{"compound": "tetragonal BaSm2PtO5", "space_group": "P4/mbm", "method": "hybrid DFT (HSE06)", "remark": "4f levels left out", "calculated smallest direct gap [eV]": 4.01}